Formula  Space group  Case  Theory  Remark  Substitutional energy [eV]
InGaSSe  C2/m  As substituting for S, 1 in 6  DFT (LDA)  doubtful: it includes the strain energy of another functional's geometry  1.91
Ba2Ir3O9  I23  Sb substituting for Ir, 1 in 6  DFT-PBEsol  -  -2.17
Ba5Sb4 (barium antimonide)  P2_1/c, #14  substitutional Bi impurity at the Sb site (BiSb) (7-fold site), 1 out of 16  PBEsol+D3(BJ)  doubtful: it includes the strain energy of another functional's geometry  0.27
L12 NbRu3  Pm-3m  Lu substituting for Nb, 1 in 8  DFT-HSE06  doubtful  1.26
In4P3As  P3m1, #156  substitutional S impurity at the As site (SAs) (site 1 of 2), 1 out of 6  optPBE-vdW  doubtful: it includes the strain energy of another functional's geometry  -0.26
intermetallic Zr5Co2Ga  I4/mcm, #140  substitutional Al impurity at the Ga site (AlGa), 1 out of 4  DFT-PBEsol  -  0.56
L12 Ni3Sn  -  Re dopant on a Sn site, 1 in 8  SCAN+rVV10  doubtful: it includes the strain energy of another functional's geometry  0.92
CuI2O6  P21  F substituting for O (site 3 of 6), 1 in 24  DFT-r2SCAN  -  -0.59
KNa2BO3  Pmmn, #59  substitutional Ag impurity at the Na site (AgNa), 1 out of 8  r²SCAN+D4  -  2.98
cubic Laves phase TaCr2  -  substitutional Mg impurity at the Ta site (MgTa), 1 out of 8  MACE-MPA-0 (machine-learned potential)  -  1.75
intermetallic Co4Ga3Sn  R-3m, #166  substitutional Al impurity at the Sn site (AlSn), 1 out of 4  DFT-PBEsol  -  -1.38
tetradymite-type Bi2Te2Se  -  Ir dopant on a Bi site, 1 in 14  rVV10  -  1.16
intermetallic MgPt6Bi  P4/mmm, #123  substitutional Co impurity at the Pt site (CoPt) (next to 4 Mg and 8 Pt), 1 out of 24  DFT-r2SCAN  -  0.31
KLaTi2O6 (potassium lanthanum titanium oxide)  C2/m, #12  substitutional F impurity at the O site (FO) (4-fold site), 1 out of 18  DFT-HSE06  -  0.36
Mg2Ir5B2Ge  P4/mbm, #127  substitutional P impurity at the B site (PB), 1 out of 8  DFT-r2SCAN  doubtful  1.11
Mn2PtGe (manganese platinum germanide)  P4/mmm, #123  substitutional Zn impurity at the Ge site (ZnGe), 1 out of 8  PET-OMat-S (machine-learned potential)  -  0.15
W3MoSe4Te4  P-6m2, #187  substitutional Sb impurity at the Mo site (SbMo), 1 out of 4  rVV10  -  3.39
B3As2Sb  I-4m2, #119  substitutional S impurity at the As site (SAs), 1 out of 10  DFT-r2SCAN  doubtful  1.74
intermetallic HfTaNi6  P-6m2, #187  substitutional Pt impurity at the Ni site (PtNi) (site 1 of 2), 1 out of 18  PET-OMat-S (machine-learned potential)  -  -0.66
BaLaZn2Si2 (barium lanthanum zinc silicide)  P-3m1, #164  substitutional Cd impurity at the Zn site (CdZn), 1 out of 8  PET-MAD-S 1.6 (machine-learned potential)  -  0.40
HfSnS3Se  P-1, #2  substitutional Cl impurity at the S site (ClS) (site 1 of 3), 1 out of 12  DFT-PBEsol  doubtful: it includes the strain energy of another functional's geometry  -0.39
B1 PbTe  -  substitutional Ta impurity at the Pb site (TaPb), 1 out of 16  DFT-PBEsol  doubtful  2.81
CaMg2Au2  I4/mmm  In substituting for Mg, 1 in 10  PET-OMat-S (machine-learned potential)  -  0.20
intermetallic Ta4W3  R-3m, #166  substitutional Hf impurity at the Ta site (HfTa) (next to 4 Ta and 4 W), 1 out of 16  DFT (LDA)  doubtful: it includes the strain energy of another functional's geometry  0.55
MgSiO3 post-perovskite  Cmcm, #63  substitutional Br impurity at the O site (BrO) (site 2 of 2), 1 out of 36  DFT-PBEsol  -  9.83
Zr3TiRh4  P4/mmm  Hf substituting for Zr (12-fold site), 1 in 12  DFT-HSE06  -  -0.27
intermetallic Mn2CoAl  F-43m, #216  substitutional Hf impurity at the Mn site (HfMn) (next to 4 Co and 4 Mn), 1 out of 16  r²SCAN+rVV10  doubtful: it includes the strain energy of another functional's geometry  -0.31
NiBiTe (nickel bismuth telluride)  P3m1, #156  substitutional P impurity at the Bi site (PBi), 1 out of 9  DFT-PBEsol  -  0.25
MgAl2Se4 (magnesium aluminum selenide)  P-42m, #111  substitutional As impurity at the Se site (AsSe), 1 out of 16  AM05  doubtful: it includes the strain energy of another functional's geometry  2.05
Hf2Se3Te  P3m1  As substituting for Te (site 1 of 2), 1 in 8  DFT-r2SCAN  doubtful: it includes the strain energy of another functional's geometry  1.00
intermetallic Fe3Pt2Ni3  P4mm, #99  substitutional Ga impurity at the Fe site (GaFe) (next to 6 Fe, 2 Ni and 4 Pt), 1 out of 12  DFT-r2SCAN  -  -0.37
ZnO  P3m1  Cd substituting for Zn (site 4 of 5), 1 in 15  DFT-HSE06  doubtful: it includes the strain energy of another functional's geometry  1.23